Computed values

Crystal & Space group & Theory & Average unscreened plasma frequency [eV] \\
\hline
MoRu2 & C2/m & r2SCAN, from the Fermi surface & 5.55 \\